Calculated properties

HSE06-D3(BJ)//r²SCAN+rVV10 gives the etch step *ZnF2 + *O + HF(g) + H2O(g) → *ZnF2-F + *O-H + H2O(g), where F is shared with Zn and Zn (HF splitting its H-F bond over ZnF2 and O, with H2O as the proton's relay) on fluorinated wurtzite ZnO(0001), with 5.6 bridging F per nm² (1.08 nm² cell) (remark: not checked against measurements; a higher saddle may lie on the way; the barrier may be largely the molecule's release from another site; the polar slab has an unscreened field) a forward activation barrier starting from the adsorbed reactant of 1.39 eV and a transition-state energy relative to the separated reactants of -0.64 eV.
HSE06-D3(BJ)//r²SCAN+rVV10 gives the ligand transfer F* + ZrCl4 → Cl* + ZrFCl3, which hands Cl to a top La atom (originally bonded to 9 F) on LaF3(0001) (surface area of 1.33 nm² per cell) (remark: r2SCAN+rVV10 missed its lab check on barriers; a higher saddle may lie on the way; a lower path may exist) a forward activation barrier starting from the adsorbed reactant of 0.49 eV, a transition-state energy relative to the separated reactants of -1.68 eV, a barrier for the reverse step, starting from the adsorbed products of 0.56 eV and a highest overall barrier between any state and a later state, with the desorption step counted of 1.81 eV.
rev-vdW-DF2//r²SCAN+rVV10 gives the reaction BH2* → BH* + H* (decomposition of an adsorbed fragment; the group's H moves to a surface Si atom that is three or more bonds from its site, and its B atom bonds to a surface Si atom that is two bonds from its site) at two neighbouring rebonded atoms at a step's foot (Si-BH2 and Si-H) on otherwise clean Si(001)-2×1 with rebonded SB steps (4.73 nm² cell) (remark: r2SCAN+rVV10 missed its lab check on barriers; a bare dimer is flat rather than buckled in some state; a spin crossing wasn't calculated; its electronic state is in doubt; the steps were kept buckled, though a level form with spins is lower in some methods; the surface rearranged as it relaxed) an activation barrier of 2.17 eV and an energy barrier of the reverse step of 2.41 eV.
HSE06-D3(BJ)//r²SCAN+rVV10 with a CCSD(T) cluster correction gives the etch step (*N)2(*NH)Si(OCH3) + HF(g) + H2O(g) → (*N)2(*NH)SiF + CH3OH(g) + H2O(g) (HF replacing OCH3, with H2O as the proton's relay) on β-Si3N4(0001) with NH2 and NH coverages of 6.0 and 6.0 nm⁻² (simulation cell of 1.50 nm²) (remark: r2SCAN+rVV10 missed its lab check on barriers; a lower path may exist; a proton is already shared or passed in the adsorbed state) an E(TS) − E(adsorbed reactants) of 1.79 eV.
rev-vdW-DF2//r²SCAN+rVV10 gives the etch step *TiF + HF(g) → *TiF-F + H (on 1 O) (HF splitting its H-F bond) on fluorinated anatase TiO2(001), with 4.7 terminal F per nm² (1.28 nm² cell) (remark: not checked against measurements; a higher saddle may lie on the way; the saddle covers only a later part of the step) a forward activation barrier starting from the adsorbed reactant of 0.31 eV, a transition-state energy relative to the separated reactants of -0.15 eV and an overall activation barrier (maximum energy increase from any state to a subsequent one) of 0.31 eV.
rev-vdW-DF2//r²SCAN+rVV10 predicts that the etch step (*O)2SiF2 + ClF3(g) → (*O)SiF3 + *OClF2 (ClF3 breaking the Si-O back bond; once the site has reacted with 1 HF) on amorphous SiO2 with 4.1 F per nm² (at the Si that starts bonded to F at 1.56, F at 1.57, O at 1.60 and O at 1.60 Å, whose 1.60 Å bond breaks, 1.45 nm² cell) (remark: r2SCAN+rVV10 missed its lab check on barriers; a lower path may exist; one patch of a glass that a learned potential made; one site of one small amorphous model; the surface is metastable, as it has a lower form) has an E(TS) − E(adsorbed reactants) of 0.63 eV, a transition-state energy relative to the separated reactants of 0.26 eV, an Ea (reverse) of 0.59 eV and an overall reaction barrier, taken as the greatest climb from any state to one after it of 0.63 eV.
r²SCAN+rVV10 predicts that the ligand transfer F* + Hhfac → hfac* + HF, which hands hfac to a top Sn atom (originally bonded to 6 F) on SnF4(001) (surface area of 1.65 nm² per cell) (remark: this method missed its lab check on barriers; a higher saddle may lie on the way) has a forward activation barrier starting from the adsorbed reactant of 0.58 eV, a transition-state energy relative to the separated reactants of -0.14 eV and a barrier for the reverse step, starting from the adsorbed products of 0.00 eV.
rev-vdW-DF2//r²SCAN+rVV10 gives the reaction O-ZnEt* + H2O → O-Zn(OH)* + C2H6 (co-reactant's ligand exchange; following O-H* + ZnEt2 → O-ZnEt* + C2H6; the grafted Zn is bonded to one O and one OH of the surface) on hydroxylated monoclinic HfO2(-111) with 2.3 terminal and 2.3 bridging OH/nm² (A = 1.31 nm² per surface cell) (remark: r2SCAN+rVV10 missed its lab check on barriers; a higher saddle may lie on the way) a surface reaction barrier from the adsorbed reactant, E_act of 1.01 eV, a transition-state energy relative to the separated reactants of -0.18 eV and a ΔE‡_rev (adsorbed products) of 1.17 eV.
r²SCAN+rVV10 predicts that the etch step (*GeH)(*Si)2SiH + Cl2(g) → (*Si)2SiHCl + *GeHCl (Cl2 breaking the Si-Ge dimer bond) on Si0.5Ge0.5(100)-(2×1), with one H on each dimer atom (at the Si that starts bonded to H at 1.49, Si at 2.35, Si at 2.36 and Ge at 2.46 Å, whose 2.46 Å bond breaks, 1.22 nm² cell) (remark: this method missed its lab check on barriers; a lower path may exist; for an etchant aimed at that atom, though a free one may go elsewhere; one random arrangement of the alloy) has an E(TS) − E(adsorbed reactants) of 0.34 eV, a transition-state energy relative to the separated reactants of 0.07 eV and an overall reaction barrier, taken as the greatest climb from any state to one after it of 0.34 eV.
rev-vdW-DF2//r²SCAN+rVV10 gives the reaction F* + H* → HF(g) (recombinative desorption) at the two atoms of one dimer (Ge-F and Ge-H) on otherwise Cl-covered Ge(001)-2×1 (2.56 nm² cell) (remark: r2SCAN+rVV10 missed its lab check on barriers) an activation barrier of 1.47 eV and a ΔE‡_rev (adsorbed products) of 0.85 eV.
rev-vdW-DF2//r²SCAN+rVV10 predicts that the reaction As(CH3)3(g) → As(CH3)2* + CH3* (dissociative adsorption; As(CH3)2 goes to the P atom and CH3 to the Ga atom) at two bonded surface atoms (bare Ga and bare P) on clean GaP(110) (1.25 nm² cell) (remark: r2SCAN+rVV10 missed its lab check on barriers; a higher saddle may lie on the way) has an E(TS) − E(adsorbed reactants) of 2.32 eV, a transition-state energy relative to the separated reactants of 1.23 eV and an Ea (reverse) of 2.36 eV.
r²SCAN+rVV10 gives the reaction H2O(g) → OH* + H* (dissociative adsorption) at two neighbouring top atoms (bare C and bare C) on otherwise hydrogen-terminated diamond(111) (A = 0.88 nm² per surface cell) (remark: this method missed its lab check on barriers; a spin crossing wasn't calculated; a structure isn't fully relaxed) a surface reaction barrier from the adsorbed reactant, E_act of 0.56 eV.
r²SCAN+rVV10 predicts that the reaction C2H5* + H* → C2H6(g) (recombinative desorption) at an adatom and the nearest rest atom (N-C2H5 and Al-H) on otherwise H-covered AlN(0001)-2×2 with N adatoms (1.00 nm² cell) (remark: this method missed its lab check on barriers; a lower path may exist) has an activation barrier of 3.81 eV and a ΔE‡_rev (adsorbed products) of 2.38 eV.
r²SCAN+rVV10 gives the reaction Si-O + HCl → Si-Cl + H-O of one molecule with one Si-O bond in a-SiOₓ (x = 1.5, Si44O66 model) (at the bond with the lowest-energy activated complex found) (remark: barely checked against measurements; the glass is a bond-switching model; probably about 0.2 eV too low, to judge by coupled cluster on molecules) a reaction barrier measured from the molecule's most stable state beside the bond of 0.66 eV.
HSE06-D3(BJ)//r²SCAN+rVV10 predicts that the reaction Ga(C2H5)3(g) → Ga(C2H5)2* + C2H5* (dissociative adsorption; Ga(C2H5)2 goes to the N rest atom and C2H5 to the In adatom) at an adatom and the nearest rest atom (bare In and bare N) on clean (2×2)-reconstructed InN(000-1) with indium adatoms (A = 1.30 nm² per surface cell) (remark: r2SCAN+rVV10 missed its lab check on barriers; a barrierless path may exist; a lower path may exist) has a surface reaction barrier from the adsorbed reactant, E_act of 0.03 eV, a transition-state energy relative to the separated reactants of -2.77 eV and an energy barrier of the reverse step of 1.08 eV.
HSE06-D3(BJ)//r²SCAN+rVV10 predicts that the reaction O-Zr(OMe)3* + H2O → O-Zr(OH)(OMe)2* + MeOH (co-reactant's ligand exchange; following O-H* + Zr(OMe)4 → O-Zr(OMe)3* + MeOH; the grafted Zr is bonded to two O of the surface) on hydroxylated m-ZrO2(-111) (4.5 bridging OH nm⁻²) (in-plane supercell area of 1.33 nm²) (remark: r2SCAN+rVV10 missed its lab check on barriers; a higher saddle may lie on the way; the barrier may be largely the molecule's release from another site) has an E(TS) − E(adsorbed reactants) of 0.94 eV, a transition-state energy relative to the separated reactants of -0.16 eV, a ΔE‡_rev (adsorbed products → TS) of 0.33 eV and an overall barrier height including desorption, max(Ej − Ei) over all states i and later states j of 1.25 eV.
rev-vdW-DF2//r²SCAN+rVV10 gives the reaction NH3(g) → NH2* + H* (dissociative adsorption; NH2 goes to the In atom and H to the P atom) at two bonded surface atoms (bare In and bare P) on clean (110)-oriented InP surface (in-plane supercell area of 1.47 nm²) (remark: r2SCAN+rVV10 missed its lab check on barriers) an E(TS) − E(adsorbed reactants) of 1.83 eV, a transition-state energy relative to the separated reactants of 0.71 eV and an Ea (reverse) of 0.19 eV.
rev-vdW-DF2//r²SCAN+rVV10 predicts that the etch step *RuCl3 + *Cl → RuCl4(g) (the Ru is an adatom, and takes Cl from the terrace) on RuAl(110) with 6.0 Cl per nm² on its terrace (1.00 nm² cell) (remark: not checked against measurements; its electronic state is in doubt; r2SCAN+rVV10's magnetism here may be an artefact; the saddle may be that of another motion) has an activation barrier of 0.18 eV and a barrier for the reverse step, starting from the adsorbed products of 0.12 eV.
rev-vdW-DF2//r²SCAN+rVV10 gives the ligand transfer F* + SiCl3(CH3) → Cl* + SiFCl2(CH3), which hands Cl to a top Zr atom (originally bonded to 6 F) on beta-ZrF4 (-111) (surface area of 1.80 nm² per cell) (remark: r2SCAN+rVV10 missed its lab check on barriers) a forward activation barrier starting from the adsorbed reactant of 0.94 eV, a transition-state energy relative to the separated reactants of 0.49 eV, a barrier for the reverse step, starting from the adsorbed products of 1.15 eV and a highest overall barrier between any state and a later state, with the desorption step counted of 0.94 eV.
rev-vdW-DF2//r²SCAN+rVV10 gives the reaction BCl3 → BCl2* + Cl* (dissociative adsorption) on Co(0001) surface, no adsorbates or surface termination groups (A = 0.84 nm² per surface cell) (remark: r2SCAN+rVV10 missed its lab check on barriers) a surface reaction barrier from the adsorbed reactant, E_act of 0.05 eV, a transition-state energy relative to the separated reactants of -1.20 eV, an energy barrier of the reverse step of 0.56 eV and an effective energy barrier (largest climb from any state to any later state on the path) of 0.05 eV.
RPBE//r²SCAN+rVV10 predicts that the ligand transfer F* + SiHCl(CH3)2 → Cl* + SiHF(CH3)2, which hands Cl to a top Ga atom (originally bonded to 6 F) on hexacoordinate site on the (01-12) face of GaF3 (surface area of 2.01 nm² per cell) (remark: r2SCAN+rVV10 missed its lab check on barriers; a lower path may exist) has a forward activation barrier starting from the adsorbed reactant of 0.78 eV, a transition-state energy relative to the separated reactants of 0.66 eV and a barrier for the reverse step, starting from the adsorbed products of 1.33 eV.
ωB97M-V//r²SCAN+rVV10 predicts that the ligand transfer F* + B(CH3)3 → CH3* + BF(CH3)2, which hands CH3 to a top Ga atom (originally bonded to 3 F and 2 O) on fluorine-passivated β-Ga2O3(010) with 11.6 fluorine atoms per nm² (surface area of 1.37 nm² per cell) (remark: r2SCAN+rVV10 missed its lab check on barriers; the surface is metastable, as it has a lower form) has a forward activation barrier starting from the adsorbed reactant of 0.37 eV, a transition-state energy relative to the separated reactants of -0.19 eV, a barrier for the reverse step, starting from the adsorbed products of 1.53 eV and a highest overall barrier between any state and a later state, with the desorption step counted of 1.16 eV.
ωB97M-V//r²SCAN+rVV10 gives the reaction PH3(g) → PH2* + H* (dissociative adsorption; PH2 goes to the Ga atom and H to the P atom) at two bonded surface atoms (bare Ga and bare P) on GaAs(110) surface without adsorbates (A = 1.35 nm² per surface cell) (remark: r2SCAN+rVV10 missed its lab check on barriers) a surface reaction barrier from the adsorbed reactant, E_act of 1.52 eV, a transition-state energy relative to the separated reactants of 0.73 eV and an energy barrier of the reverse step of 1.61 eV.
r²SCAN+rVV10 gives the etch step (*C)SiH3 + *Si-H → *C-*Si + SiH4(g), where the two that stay were already bonded before the step (SiH4 leaving, with a neighbour's H; once the site has reacted with 2 H2) on 4H-SiC(0001) slab whose top-layer Si atoms are each capped with a single H (simulation cell of 0.98 nm²) (remark: this method missed its lab check on barriers; on the hexagonally stacked one of this polytype's two terraces) an energy barrier of 1.22 eV and a maximum energy increase from any state to any later state along the reaction path, counting desorption of 1.22 eV.
rev-vdW-DF2//r²SCAN+rVV10 predicts that the reaction AlMe2(OiPr) → AlMe(OiPr)* + Me* (dissociative adsorption) on bare Cu(111) (0.88 nm² cell) (remark: r2SCAN+rVV10 missed its lab check on barriers) has a surface reaction barrier from the adsorbed reactant, E_act of 0.40 eV, a transition-state energy relative to the separated reactants of -0.74 eV, an energy barrier of the reverse step of 0.22 eV and an effective energy barrier (largest climb from any state to any later state on the path) of 0.40 eV.
HSE06-D3(BJ)//r²SCAN+rVV10 predicts that the reaction Zn(C2H5)2(g) → ZnC2H5* + C2H5* (dissociative adsorption) at two atoms of one trimer (bare As and bare As) on (111)B-oriented GaAs with a clean 2×2 surface (A = 1.66 nm² per surface cell) (remark: r2SCAN+rVV10 missed its lab check on barriers) has a surface reaction barrier from the adsorbed reactant, E_act of 0.64 eV, a transition-state energy relative to the separated reactants of -0.06 eV, an energy barrier of the reverse step of 1.51 eV and an effective energy barrier (largest climb from any state to any later state on the path) of 0.64 eV.
RPBE//r²SCAN+rVV10 predicts that the reaction S (adatom) + Si (top layer) → S (top layer) + Si (adatom) (an adatom's exchange into the top layer) on clean Si(001)-2×1, strained by +3.0% in its plane (2.51 nm² cell) (remark: not checked against measurements; a bare dimer is flat rather than buckled in some state; a lower path may exist; a structure isn't fully relaxed; on this stretched face a flat dimer may be lower) has a highest minimum-to-saddle barrier of 2.18 eV and an energy barrier of the reverse step of 0.97 eV.
r²SCAN+rVV10 predicts that the reaction O-H* + GaMe3 → O-GaMe2* + CH4 (first ligand exchange) on hydroxylated bixbyite In2O3(111) surface with a bridging OH density of 3.4 nm⁻² (A = 1.78 nm² per surface cell) (remark: this method missed its lab check on barriers; a higher saddle may lie on the way) has a surface reaction barrier from the adsorbed reactant, E_act of 0.94 eV, a transition-state energy relative to the separated reactants of -0.60 eV, a ΔE‡_rev (referenced to an intermediate) of 1.49 eV and an energetic span δE, max(Ej − Ei) with state j after state i, desorption included of 0.94 eV.
RPBE//r²SCAN+rVV10 predicts that the reaction SiH3CH3(g) → SiH2CH3* + H* (dissociative adsorption) at the two atoms of one dimer (bare Ge and bare Ge) on bare Ge0.875Sn0.125(001)-2×1 surface, epitaxially strained to germanium (−1.9%) (A = 2.56 nm² per surface cell) (remark: r2SCAN+rVV10 missed its lab check on barriers; a lower path may exist; one random arrangement of the alloy) has a surface reaction barrier from the adsorbed reactant, E_act of 0.72 eV, a transition-state energy relative to the separated reactants of 0.90 eV, an energy barrier of the reverse step of 1.53 eV and an effective energy barrier (largest climb from any state to any later state on the path) of 0.90 eV.
PBE0-D3(BJ) on r²SCAN+rVV10 geometries predicts that the reaction Si-H + NH3 → Si-NH2 + H2 of one molecule with one Si-H bond in silicon-rich a-SiN:H ([H] = 13 at.%, cell composition Si52N56H16) (at the bond with the lowest-energy activated complex found) (remark: barely checked against measurements; the glass is a bond-switching model; probably about 0.2 eV too low, to judge by coupled cluster on molecules) has a reaction barrier measured from the molecule's most stable state beside the bond of 1.19 eV.
rev-vdW-DF2//r²SCAN+rVV10 gives the etch step NF3(g) → F (on 2 Zn) + NF2 (on 1 O) (NF3 breaking its N-F bond) on bare a-InGaZnO4 (simulation cell of 1.16 nm²) (remark: not checked against measurements; one patch of a glass that a learned potential made) an E(TS) − E(adsorbed reactants) of 0.17 eV, a transition-state energy relative to the separated reactants of -0.16 eV, an Ea (reverse) of 1.58 eV and an overall reaction barrier, taken as the greatest climb from any state to one after it of 0.17 eV.
ωB97M-V//r²SCAN+rVV10 gives the ligand transfer F* + TiCl4 → Cl* + TiFCl3, which hands Cl to a top Sc atom (originally bonded to 5 F; already with 1 Cl in place of as many F) on ScF3(100) at its fivefold site (1.62 nm² cell) (remark: r2SCAN+rVV10 missed its lab check on barriers; a higher saddle may lie on the way; a lower path may exist; other bonds change too; the products lie above the transition state; the saddle covers only part of the step) a forward activation barrier starting from the adsorbed reactant of 0.11 eV, a transition-state energy relative to the separated reactants of -1.15 eV and a highest overall barrier between any state and a later state, with the desorption step counted of 1.61 eV.